First-principles data

We ran r2SCAN-D4//ωB97X-D3(BJ) on the electron-induced ion-pair dissociation of gaseous Ir(C₂H₄)₂ into C₂H₄⁺ and Ir(C₂H₄)⁻ (remark: not checked against measurements; a ground state's spin is unsure) and found that its thermodynamic threshold (T = 0 K) is 11.87 eV.